Computed values

transition-state theory on r2SCAN+rVV10 gives the reaction Si-C + H2S → Si-SH + H-C of one molecule with one Si-C bond in SiOCN (amorphous, 11 at% H, model formula Si40O40N18C10H14) (at one 2.03 Å bond picked for a low transition state, with the attacked Si bonded to 1 O, 1 N and 2 C, and the leaving C to 4 Si at angles of 99°, 115° and 116° to the bond) (remark: not checked against measurements; the glass is a bond-switching model; the highest of 2 saddles; no tunnelling or back reaction) a log₁₀ A (pre-exponential factor A in s⁻¹, with zero-point correction, 900 °C) of 12.0.

transition-state theory on r2SCAN+rVV10 predicts that the reaction P=O + H2 → P(H)-OH of one molecule with one P=O bond in BPSG (Si28B6P4O75 model, Si:B:P = 14:3:2) (at one 1.45 Å bond picked as typical, with the attacked P bonded to O at 1.45, O at 1.56, O at 1.56 and O at 1.58 Å, and the double bond's O to 1 P) (remark: not checked against measurements; the glass is a bond-switching model; no tunnelling or back reaction) has a log₁₀ A (pre-exponential factor A in s⁻¹, with zero-point correction, 25 °C) of 13.4, a log10 rate coefficient (s⁻¹, molecule already at the bond, 400 °C) of -1.2, a reaction rate per bond at 400 °C in equilibrium with a gas reservoir at 1 bar (log10 of the value in s⁻¹) of -10.0, a log₁₀ A (pre-exponential factor A in s⁻¹, with zero-point correction, 400 °C) of 12.8, a log10 rate coefficient (s⁻¹, molecule already at the bond, 900 °C) of 4.5 and a reaction rate per bond at 900 °C in equilibrium with a gas reservoir at 1 bar (log10 of the value in s⁻¹) of -2.9.

transition-state theory on r2SCAN+rVV10 gives the reaction Si-O + H2S → Si-SH + H-O of one molecule with one Si-O bond in Si2N2O glass (at one 1.64 Å bond picked as typical, with the attacked Si bonded to 1 O and 3 N, and the leaving O to 2 Si at an angle of 133° to the bond) (remark: not checked against measurements; a learned potential made the glass; other bonds change too; includes the molecule's move from another atom, where it may react more easily; the attacked bond doesn't fully break; no tunnelling or back reaction) a log₁₀ A (pre-exponential factor A in s⁻¹, with zero-point correction, 25 °C) of 13.6, a log10 rate coefficient (s⁻¹, molecule already at the bond, 400 °C) of -2.6, a log₁₀ A (pre-exponential factor A in s⁻¹, with zero-point correction, 400 °C) of 13.4, a log10 rate coefficient (s⁻¹, molecule already at the bond, 900 °C) of 4.2 and a log₁₀ A (pre-exponential factor A in s⁻¹, with zero-point correction, 900 °C) of 13.4.

transition-state theory on r2SCAN+rVV10 gives the reaction Si-O + NH3 → Si-NH2 + H-O of one molecule with one Si-O bond in amorphous SiO_x network with stoichiometry x = 1.5 (represented by Si44O66) (at one 1.63 Å bond picked as typical, with the attacked Si bonded to 4 O, and the leaving O to 2 Si at an angle of 156° to the bond) (remark: not checked against measurements; the glass is a bond-switching model; no tunnelling or back reaction) a log₁₀ A (pre-exponential factor A in s⁻¹, with zero-point correction, 900 °C) of 11.5.